Calculated properties

Q: What does r²SCAN+rVV10 give for the etch step CH2F2(g) → CH2F (on 1 Si) + F (on 1 Si) (CH2F2 breaking its C-F bond) on Si(111)-(2×2) adatom and rest-atom structure, clean (1.54 nm^2 surface supercell) (remark: not checked against measurements)?
A: The activation barrier (from the adsorbed state) is 0.73 eV, the transition-state energy (relative to the separated reactants) is 0.45 eV, the reverse barrier is 3.78 eV and the overall barrier (largest rise from any state to a later one) is 0.73 eV.

Task: estimate the HSE06 result for B on C's site next to N on C's site in 3C-SiC [F-43m] (3C polytype, charge +1, spin 1/2, about Cs symmetry, nucleus: Si with 3 C at 1.89 Å and 1 B at 1.94 Å, 1.94 Å from the atom with the most spin).
Answer: net spin on the atom (in its Voronoi cell) 0.001 electrons, net s spin on the atom (in its PAW sphere) -0.002 electrons, net p spin on the atom (in its PAW sphere) -0.006 electrons and net d spin on the atom (in its PAW sphere) 0.006 electrons

Task: estimate the harmonic transition-state theory on optB88-vdW//rev-vdW-DF2 result for the reaction Mo(cyclo[CCHCHCHCH])(Cp)* → Mo(Cp)* + cyclo[CCHCHCHCH]* on Si-terminated hexagonal MoSi2(10-11) (remark: the same calculation in rev-vdW-DF2 missed its lab check on barriers; the saddle has no imaginary mode on a rigid slab).
Answer: log10 of the forward rate constant in s⁻¹ (200 °C) 9.4, log10 of the forward rate constant in s⁻¹ (300 °C) 10.0, log10 of the forward rate constant in s⁻¹ (400 °C) 10.4 and log10 of the backward rate constant in s⁻¹ (300 °C, per site at unit coverages) 7.0

Task: estimate the CCSD(T)//ωB97X-D3(BJ) result for the gas-phase ion-pair formation e⁻ + SbMe2(OSiMe3) → SbMe(OSiMe3)⁺ + CH3⁻ + e⁻ (remark: not checked against measurements).
Answer: thermochemical threshold energy at 0 K 9.54 eV

Q: What does r²SCAN+rVV10 give for the tetragonal polymorph of Hf$_{0.5}$Zr$_{0.5}$O$_{2}$ (P42/nmc) with titanium replacing 12.5% of the host cations (polar-phase (111) in-plane lattice, ε$_{∥}$ = +2%, this phase in its lowest-energy epitaxial orientation, single quasirandom Hf$_{14}$Zr$_{14}$Ti$_{4}$O$_{64}$ supercell) (remark: the tetragonal cell is distorted, and is tetragonal only on average)?
A: The effective coordination number of Ti is 5.0, the mean bond length of Ti is 1.927 Å, the effective coordination number of Hf is 6.1, the mean bond length of Hf is 2.108 Å, the effective coordination number of Zr is 6.4 and the mean bond length of Zr is 2.138 Å.

Task: estimate the r2SCAN result for the recoil ejection of HfCl from the surface of chlorinated monoclinic HfO2(-111), with 2.3 terminal Cl and 6.9 bridging Cl per nm² (kick along the outward normal to the group HfCl as a whole with ligands that it shared with its neighbours, which has 6 Hf-O, 1 Hf-Cl and 1 Cl-Hf bonds to the surface and whose Hf lies 2.88 Å below the highest atom, 1.31 nm² cell at 0 K).
Answer: mean Bader charge of the Cl bonded to it (before the kick) -0.65 e, mean Bader charge of the Hf bonded to it (before the kick) 2.54 e and mean Bader charge of the O bonded to it (before the kick) -1.30 e

Q: What does ωB97M-V/SMD//B3LYP-D4 with no outer waters give for the aqueous conversion of [La(C10H12N2O8)(H2O)3]⁻ (roughly capped square antiprismatic, singlet, ligand bound by 2 amine N and 4 carboxyl O) to [La(C10H12N2O8)]⁻ (octahedral, singlet, ligand bound by 2 amine N and 4 carboxyl O) (balanced by liquid water; ligand, in any protonation state: ethylenediaminetetraacetate) (remark: not checked against measurements)?
A: The standard Gibbs energy change at 25 °C is -6.9 kJ/mol.

Task: estimate the LDA on r²SCAN+rVV10 geometries result for a free-standing (110) slab of tetragonal (P42/nmc) Hf$_{0.5}$Zr$_{0.5}$O$_{2}$ with 2 cation layers (Miller indices for a 3.6 × 3.6 × 5.2 Å cell, alternating Hf and Zr planes, relaxed in-plane lattice, areas of the as-cut cell, unpassivated) (remark: not checked against measurements).
Answer: energy of the crystal that it was cut from relative to the bulk monoclinic (P21/c) phase 84.7 meV per cation

Task: estimate the r2SCAN result for the $\mathrm{Be_{B}}$–$\mathrm{Si_{B}}$ complex in cubic BN (in the q = 0 charge state).
Answer: Bader charge of N (one atom 1.0 Å from the defect's centre) -2.29 e, Bader charge of N (mean over 4 atoms 2.1 Å from the defect's centre) -2.25 e, Bader charge of N (one atom 2.8 Å from the defect's centre) -2.25 e, Bader charge of B (mean over 2 atoms 2.8 Å from the defect's centre) 2.20 e, Bader charge of N (one atom 2.9 Å from the defect's centre) -2.25 e and Bader charge of B (mean over 2 atoms 3.3 Å from the defect's centre) 2.20 e

Q: What does HSE06 on r²SCAN geometries give for an O atom (bonded to 2 In and 1 Ga at 1.85 to 2.25 Å) in amorphous In-Ga-Zn oxide (In:Ga:Zn = 3:2:1) (defect-free, quenched sample 8) (remark: such values missed their lab check; a learned potential made the glass)?
A: The quadrupole coupling C_Q of ¹⁷O is 5.23 MHz.

Q: What does r2SCAN give for a Zn atom (with a share of the trapped electrons; neighbours O at 1.97, 2.09 and 2.22 Å; nearest metal Zn at 2.39 Å; 3.76 Å from the defect) at interstitial H (charge -1; as a hydroxyl; nearest metals Ga at 2.4 Å, Zn at 2.5 Å, Zn at 3.1 Å, Ga at 3.1 Å and Zn at 3.2 Å) in amorphous GaZnO_x (Ga/Zn = 2/1) (remark: such values missed their lab check; a learned potential made the glass; it may ionize in a larger cell; metals trap two of the electrons)?
A: The quadrupole coupling C_Q of ⁶⁷Zn is 21.8 MHz and the field-gradient asymmetry η is 0.72.

Task: estimate the rev-vdW-DF2 result for the band of the Si-O stretch of O bonded to Ga and Si (one mode per cell) at the reacting site before the step O-H* + O-Si(SiCl3)Cl2* → (O)2Si(SiCl3)Cl* + HCl (earlier: Si2Cl6 binds at O-H and loses Cl as HCl; SiCl3 = trichlorosilyl) on a-InGaZnO$_{4}$ (6.9 OH/nm²) (supercell cross-section 1.2 nm²) (remark: one small patch, and a learned potential made the glass).
Answer: mean length of the stretching bonds 1.605 Å

Task: estimate the PBEsol on HSE06 geometries result for interstitial H (charge 0; spin moment 1 μB; 0.6 Å into the amorphous SiO2 from the interface; nearest its centre are H at 0.0 Å, Si at 1.5 Å and O at 2.5 Å) in a stack of SiO$_{2}$/Si$_{0.75}$Ge$_{0.25}$(001) strained to Si (remark: atoms' shifts narrowly missed their lab check; one small model of the interface; the alloy is an ordered stand-in; includes a wider rearrangement of the stack).
Answer: initial-state O 1s binding-energy shift caused by the defect (one atom 3.6 Å from the defect's centre) 0.03 eV and initial-state Si 2p binding-energy shift caused by the defect (one atom 3.6 Å from the defect's centre) 0.09 eV

Q: What does PBEsol give for Se grain-boundary diffusion in fcc Ag along the Σ5 (210)[001] symmetric tilt boundary (remark: the same calculation in r2SCAN missed its lab check)?
A: The activation energy including any defect formation (along [001]) is 0.86 eV.

Q: What does RPBE//rev-vdW-DF2 give for CH$_{3}$I(ads) → CH$_{3}$(ads) + I(ads) on Al-terminated Ni$_{2}$Al$_{3}$(10-11)?
A: The activation barrier from the adsorbed reactant is 0.42 eV and the energy of the transition state relative to the gas-phase reactant is 0.21 eV.

Q: What does PBEsol ΔSCF on r²SCAN geometries give for an added O atom (bonded to 4 Ti at 1.98 to 2.27 Å; 0.3 Å into the electrode from the electrode's outer plane) at interstitial O (0.3 Å into the electrode from the electrode's outer plane) in a stack of monoclinic HfO$_{2}$(010) sandwiched between TiN(001) electrodes with an excess of 7.5 O atoms/nm² (remark: atoms' shifts narrowly missed their lab check; one small model of the interface; includes a wider rearrangement of the stack; atoms move off their sites; the shift's zero is unsure by a few tenths of an eV; includes this model's interface dipole)?
A: The core-level O 1s binding-energy shift (relative to the mean line 3 to 5.5 Å from the metal in the monoclinic HfO2(010) without the defect) is -0.24 eV, the initial-state part of the O 1s shift (relative to the mean line 3 to 5.5 Å from the metal in the monoclinic HfO2(010) without the defect) is 0.67 eV and the final-state (screening) part of the O 1s shift (relative to the mean line 3 to 5.5 Å from the metal in the monoclinic HfO2(010) without the defect) is -0.91 eV.

Q: What does ωB97M-V//ωB97X-D3(BJ) give for the gas-phase dissociation Cr(CO)5(N2)⁻ (in loosely held pieces) → Cr(CO)5⁻ + N2 (remark: not checked against measurements)?
A: The dissociation energy at 0 K is 0.04 eV.

Task: estimate the r²SCAN+rVV10 result for the reaction Ge-Ge + H2S → Ge-SH + H-Ge of one molecule with one Ge-Ge bond in amorphous GeSe network (at one 2.5 Å bond picked for a low product and as typical, with the attacked Ge bonded to 3 Se and 1 Ge, and the leaving Ge to 4 Ge at angles of 82°, 107° and 112° to the bond, in the product) (remark: a learned potential made the glass).
Answer: distance from the attacked Ge to the leaving Ge 3.81 Å, distance from the attacked Ge to the molecule's S 2.19 Å, distance from the molecule's S to the transferred H 4.55 Å and distance from the leaving Ge to the transferred H 1.56 Å

Q: What does HSE06 (partly with r²SCAN force constants) + T-matrix and Boltzmann transport give for $\mathrm{Al_{i}}$ in InAs (q = +3, defect density 1×10²⁰ cm⁻³, RTA at 300 K, without phonon-carrier scattering) (remark: the same calculation in r2SCAN missed its lab check on dopants that give free carriers; the defect's scattering is probably a little low)?
A: The phonon frequency (below which 50% of the heat is carried) is 0.85 THz and the phonon mean free path (below which 50% of the heat is carried) is 580 nm.

Q: What does rev-vdW-DF2 give for O2 adsorbed on Ru(0001) precovered with 5.9 CH3 per nm² (1.02 nm² cell) (remark: an adsorbed state may be short-lived)?
A: The net Bader charge on the adsorbate is -0.88 e, the work function change on adsorption is 0.66 eV and the highest harmonic wavenumber of the adsorbate is 663 cm-1.

Q: What does DD-PBE0 on HSE06 geometries give for $\mathrm{Cd_{Ga}}$ in monoclinic Ga$_{2}$O$_{3}$ (charge +1, spin 1, on the Ga site with 6 O at a mean 2.00 Å, about Cs symmetry, nucleus: O with 2 Ga at 1.83 Å and 1 Cd at 2.06 Å, 3.14 Å from the atom with the most spin)?
A: The isotropic ¹⁷O hyperfine coupling a is -23.0 MHz, the axial ¹⁷O hyperfine coupling b (A∥ = a + 2b) is -13.0 MHz, the quadrupole coupling eQVzz/h of ¹⁷O is 7.96 MHz and the net spin on the atom (in its Voronoi cell) is 0.152 electrons.

Q: What does HSE06 give for Mg on Ga's site next to interstitial H in zinc-blende GaAs [F-43m] (net spin 1 μB at charge -1 and 0 μB at charge -2, in a metastable form at charge -1) (remark: one charge is never the lowest (negative U); the pair isn't bound at some charges; depends on the cell's size; from an extrapolated curve; such barriers missed their lab check, and real ones can be far lower)?
A: The Marcus capture barrier (electron capture at charge -1) is 1.85 eV, the classical capture barrier from the configuration-coordinate curves (hole capture at charge -2) is 0.22 eV and the Marcus capture barrier (hole capture at charge -2) is 0.08 eV.

Q: What does PBEsol give for randomly placed Al vacancies in Al2La [Fd-3m] (5.9 per 100 lattice sites, or 9% of the Al sites)?
A: The shortest distance from La to the nearest La is 3.28 Å, the shortest distance from La to the nearest Al is 3.24 Å and the shortest distance from Al to the nearest Al is 2.74 Å.

Task: estimate the harmonic transition-state theory on optB88-vdW//rev-vdW-DF2 result for the reaction Cu(acac)* → Cu* + acac* on Al/Cu-terminated θ-CuAl2(101) (acac: acetylacetonate) (remark: the same calculation in rev-vdW-DF2 missed its lab check on barriers; the surface itself rearranges; no saddle, as the path falls straight to the products).
Answer: log10 of the forward rate constant in s⁻¹ (200 °C) 13.0, log10 of the forward rate constant in s⁻¹ (300 °C) 13.1, log10 of the forward rate constant in s⁻¹ (400 °C) 13.1 and log10 of the backward rate constant in s⁻¹ (300 °C, per site at unit coverages) 11.1

Task: estimate the optB88-vdW//rev-vdW-DF2 result for the reaction 2 Co(EtCp)2(g) + SiHCl3(g) → Co2Si(s) + 11/3 cyclo[C(CHCH3)CHCHCHCH](g) + 7/6 C2H4(g) + 3 HCl(g) (remark: this method missed its lab check, putting depositions too far uphill).
Answer: electronic reaction energy 5.04 eV, reaction free energy with each gas at 1 bar (200 °C) 0.95 eV, reaction free energy with each gas at 1 bar (300 °C) 0.20 eV and reaction free energy with each gas at 1 bar (400 °C) -0.56 eV

Task: estimate the r²SCAN+rVV10 result for a gain peak (mostly the rock of CH3 bonded to N; the lower in wavenumber of 2 such) in the infrared difference spectrum (after less before, reacting groups only, field normal to the surface, 20 cm-1 line width) of the step SiMe3(NMe2) → SiMe3* + NMe2* on bare hexagonal La$_{2}$O$_{3}$(0001) (supercell cross-section 1.2 nm²) (remark: not checked against measurements; the product may have lower forms).
Answer: infrared intensity gained (per cell, as that of one line of the same height) 4.7 km/mol

Q: What does HISS give for a Ga vacancy near the interface between Al$_{2}$SiO$_{5}$ and GaN(0001) (3.5 Å deep in GaN from interface 1, the Ga-polar (0001) face of GaN in contact with Al$_{2}$SiO$_{5}$, 4-fold N coordinated) (remark: one site in one model; includes a wider rearrangement of the stack; the same calculation in HSE06 missed its lab check)?
A: The effective correlation energy U (charge 0) is -0.50 eV.

Q: What does ωB97M-V/C-PCM//B3LYP-D4 give for Si-O bond cleavage in Si(C(CH$_{3}$)$_{3}$)(OH)$_{2}$-OSiH$_{3}$ by HF in aqueous solution (low-k film or silane monolayer cluster model) (3 additional explicit H₂O, etchant at 1 mol L⁻¹, associative reaction path) (remark: this method missed its lab check)?
A: The Gibbs energy of the reactant complex relative to the separated reactants (25 °C) is 19.9 kJ/mol, the Gibbs energy of the first transition state relative to the separated reactants (Si-F forms and H transfer, 25 °C) is 85.7 kJ/mol, the Gibbs energy of the first intermediate relative to the separated reactants (adduct, 25 °C) is 80.0 kJ/mol, the Gibbs energy of the second intermediate relative to the separated reactants (adduct, 25 °C) is 55.9 kJ/mol and the Gibbs energy of the product complex relative to the separated reactants (25 °C) is 6.0 kJ/mol.

Q: What does LC-ωPBE-D3(BJ)/SMD//B3LYP-D4 give for the wet-etch step in which H$_{3}$PO$_{4}$ in water breaks the Si-O bond of the SiO$_{2}$ cluster model Si(OH)$_{2}$F-OSi(OH)$_{3}$ (4 additional explicit H₂O, etchant at 1 mol L⁻¹, associative reaction path) (remark: this method missed its lab check; the change with temperature is unreliable)?
A: The log10 of the Eyring rate per bond in s⁻¹ (80 °C, 1 mol/L of etchant) is 2.1 and the log10 of the Eyring rate per bond in s⁻¹ (160 °C, 1 mol/L of etchant) is 1.7.

Task: estimate the HSE06 result for the $\mathrm{B_{C}}$–$\mathrm{O_{C}}$ complex in cubic diamond (C) (charge -2, spin 1/2, about C1 symmetry, nucleus: C with 4 C at 1.47 to 1.55 Å, 1.47 Å from the atom with the most spin, the lower in isotropic coupling's size of 2 such).
Answer: isotropic ¹³C hyperfine coupling a -26.1 MHz, axial ¹³C hyperfine coupling b (A∥ = a + 2b) 0.97 MHz, net spin on the atom (in its Voronoi cell) -0.005 electrons, net s spin on the atom (in its PAW sphere) -0.004 electrons and net p spin on the atom (in its PAW sphere) -0.018 electrons

Q: What does ωB97M-V/SMD//B3LYP-D4 give for the aqueous cleavage of the Ge-S bond of Ge(OH)3-SGeH3 (a cluster model of sulfur-passivated germanium) by HF (3 additional explicit H₂O, etchant at 1 mol L⁻¹, associative reaction path) (remark: this method missed its lab check; no saddle was found, so a constrained structure stands in for it)?
A: The electronic energy of the third transition state relative to the separated reactants (Ge-S breaks) is 3.8 kJ/mol.

Task: estimate the DD-r²SCAN result for $\mathrm{Be_{Al}}$ in alpha-Al$_{2}$O$_{3}$ (total magnetization (μB): 1 for q = 0, 0 for q = -1) (remark: such barriers missed their lab check, and real ones can be far lower).
Answer: Marcus capture barrier (hole capture at charge -1) 0.06 eV